[HSE06] boron nitride (BN), 2D slab: theoretical band gap = 5.63 eV
[PBEsol] tetragonal Mg2OS (P4/mmm), Cl on the S site, under +0.5% of biaxial strain in the (001) plane, 1 in 8 (remark: doubtful): substitution energy = 2.27 eV
[r²SCAN+D3(BJ)] cubic diamond (carbon), P at a substitutional site, 1 in 32 (remark: doubtful: it includes the strain energy of another functional's geometry): substitution energy = 6.18 eV
[PBEsol] rhombohedral C2N3Ti5 (R-3m), neutral Ti-site vacancy (site 2 of 3), 40-atom cell: mean outward shift of the defect site's first shell of neighbours = 0.072 Å, largest shift of a host atom = 0.072 Å